| compound | space group | system | method | specific surface energy [J m-2] |
|---|---|---|---|---|
| Li-Ti-Pt compound LiTiPt$_{2}$ | Fm$\bar{3}$m, no. 225 | (111) surface plane | DFT (r2SCAN) | 1.50 |